Calculated properties

| crystal | symmetry | method | computed least direct gap [eV] | computed band gap with spin-orbit coupling [eV] |
|---|---|---|---|---|
| BeGa2O4 | I-42d | HSE06 | 4.76 | 4.76 |